Calculated properties

In2RbCsO2 [#8]
functional: PBEsol
transverse speed of sound in a polycrystal: 1.636 km/s
elastic Debye temperature: 183.4 K

Pd3Nb [#194]
functional: r2SCAN
density of states within about 0.4 eV of the Fermi level: 0.521 states/eV per atom
shear modulus (Hill average): 86.35 GPa
Young's modulus (Hill average): 228.3 GPa
elastic constant C11: 366.3 GPa
elastic constant C12: 152.7 GPa
elastic constant C13: 134.4 GPa

Co4MnY [#216], Fe-for-Mn substitution, 1 in every 4 substituted
functional: r2SCAN
density of states within about 0.4 eV of the Fermi level: 0.861 states/eV per atom
spin polarisation near the Fermi level: -64.54 %
net spin moment of the cell: 39.34 μB
largest spin moment on one atom: 3.968 μB

Al4Ni2CoTi [#123], neutral Al vacancy defect, 32-atom supercell, referenced to the pure elements
functional: r²SCAN+rVV10
remark: doubtful: it includes the strain energy of another functional's geometry
defect formation energy: 2.30 eV

MgSn5 [P-62m], neutral Sn vacancy (next to 2 Mg and 10 Sn), 36-atom cell
functional: LDA
remark: doubtful
density of states within about 0.4 eV of the Fermi level: 0.497 states/eV per atom

Lu2Ge2O7 [#12]
functional: r2SCAN
lattice constant a: 6.861 Å
lattice constant b: 8.991 Å
lattice constant c: 4.953 Å

InGaO2 [R-3m], (11-20) surface, 9.0 Å film
functional: HISS
electron affinity: 4.03 eV

ZnTiO3 [P-1], (110) surface, 11.7 Å film
functional: HSE06
computed smallest direct gap: 4.661 eV
experiment: bulk ZnTiO3 (R-3): band gap 3.1 eV

Ti3In3Al2 [P-62m]
functional: r2SCAN
density of states within about 0.2 eV of the Fermi level: 0.809 states/eV per atom

Hg4Cd2MgTe7 [#8]
functional: HSE06
computed widest gap near the Fermi level: 0.792 eV
computed gap between filled and empty levels: 0.792 eV

B2 AlNi [#221], Pt-for-Al substitution, 1 in every 16 substituted
functional: WC
density of states within about 0.4 eV of the Fermi level: 0.444 states/eV per atom

Ta2CrFe3 [R-3m]
functional: r2SCAN
remark: doubtful
volume: 13.6 Å³/atom

TiNb2C3 [#12]
functional: r²SCAN+D3(BJ)
volume: 10.8 Å³/atom

BaGa2B2O7 [Cmcm], neutral B vacancy, 24-atom cell, from the pure elements
functional: LDA
remark: doubtful: it includes the strain energy of another functional's geometry
defect formation energy: 11.47 eV

RhBaF6 [#166]
functional: LDA
remark: doubtful: the smearing may have much effect on the result
spin polarisation near the Fermi level: -42.03 %
largest spin moment on one atom: 0.583 μB

Ta8Ru [I4/mmm], (110) surface, 13.8 Å film
functional: HISS
density of states within about 0.2 eV of the Fermi level: 0.651 states/eV per atom